Computed values

Compound  Symmetry  Case  Theory  Remark  W-rich equilibrium activation enthalpy of interstitial diffusion, with its most stable site as the zero of energy [eV]  C-rich equilibrium activation enthalpy of interstitial diffusion, with its most stable site as the zero of energy [eV]
tungsten carbide (WC)  P-6m2  Ir impurity, element-rich limits at μ_i = μ_i(pure element) or where a vacancy formation energy reaches zero, other compounds neglected  optB86b-vdW on r2SCAN geometries  not checked against measurements  10.29  10.78